amorphous In_4Ga_1Zn_1O_x was studied in HSE06 hybrid DFT (remark: a learned potential made the glass), where its VBM projected onto In, as a share of the total equals 4 %, its VBM projected onto Ga, as a share of the total equals 0 %, its VBM projected onto Zn, as a share of the total equals 7 % and its VBM projected onto O, as a share of the total equals 88 %.
Within HSE06 hybrid DFT, amorphous In_4Ga_1Sn_1O_x (remark: a learned potential made the glass; not checked against measurements) is found to have a VBM projected onto In, as a share of the total of 4 %, a VBM projected onto Ga, as a share of the total of 1 %, a VBM projected onto Sn, as a share of the total of 0 % and a VBM projected onto O, as a share of the total of 95 %.
Within HSE06 hybrid DFT, amorphous indium-silicon oxide with a cation ratio of In:Si = 14:1 (remark: a learned potential made the glass; not checked against measurements) is found to have a VBM projected onto In, as a share of the total of 5 %, a VBM projected onto Si, as a share of the total of 0 % and a VBM projected onto O, as a share of the total of 95 %.
amorphous In_2Ga_1Zn_1O_x was studied in HSE06 hybrid DFT (remark: a learned potential made the glass), where its VBM projected onto In, as a share of the total equals 3 %, its VBM projected onto Ga, as a share of the total equals 1 %, its VBM projected onto Zn, as a share of the total equals 9 % and its VBM projected onto O, as a share of the total equals 88 %.
amorphous In_1Sn_1Zn_1O_x was studied in HSE06 hybrid DFT (remark: a learned potential made the glass; not checked against measurements), where its VBM projected onto In, as a share of the total equals 2 %, its VBM projected onto Sn, as a share of the total equals 1 %, its VBM projected onto Zn, as a share of the total equals 11 % and its VBM projected onto O, as a share of the total equals 86 %.
amorphous indium-gallium oxide with a cation ratio of In:Ga = 2:1 was studied in HSE06 hybrid DFT (remark: a learned potential made the glass), where its VBM projected onto In, as a share of the total equals 4 %, its VBM projected onto Ga, as a share of the total equals 1 % and its VBM projected onto O, as a share of the total equals 94 %.
Within HSE06 hybrid DFT, amorphous In_3Ga_1Zn_1O_x (remark: a learned potential made the glass) is found to have a VBM projected onto In, as a share of the total of 3 %, a VBM projected onto Ga, as a share of the total of 1 %, a VBM projected onto Zn, as a share of the total of 10 % and a VBM projected onto O, as a share of the total of 87 %.
Within HSE06 hybrid DFT, amorphous In-Sb oxide (In:Sb = 5:1) (remark: a learned potential made the glass; not checked against measurements) is found to have a VBM projected onto In, as a share of the total of 5 %, a VBM projected onto Sb, as a share of the total of 0 % and a VBM projected onto O, as a share of the total of 95 %.